Simulation summary

When the reaction nPrCOOH → C4H7O2* + H* (by O-H scission; nPrCOOH = butanoic acid) on non-crystalline HfO2 with 6.7 surface OH groups per square nanometer (1.19 nm² cell) is calculated with r2SCAN+rVV10 (remark: not checked against measurements; one patch of a glass that a learned potential made; other bonds change too), the energy change of reaction from isolated reactants to adsorbed products is -1.73 eV.

When the reaction Si-H + H2 → Si-H + H2 of one molecule with one Si-H bond in a-SiN:H with 20 at.% H (Si44N62H26 model) (at one 1.47 Å bond picked as typical, with the attacked Si bonded to 1 H and 3 N, and the leaving H to 1 Si) is calculated with rev-vdW-DF2 on r2SCAN+rVV10 geometries (remark: barely checked against measurements; the glass is a bond-switching model; other bonds change too; probably about 0.2 eV too low, to judge by coupled cluster on molecules), the ETS (vs. free gas + empty glass) is 2.61 eV and the transition-state energy above the molecule's lowest state beside the bond is 2.63 eV.